Calculated properties

formula  symmetry  system  method  result
TaPd$_2$(001)  I4/mmm  8.4 Å thick  optB88-vdW  calculated energy gap 0.00 eV
Hf3ZrS2Se6  Pm  -  r2SCAN+D3(BJ)  calculated lowest direct bandgap 1.016 eV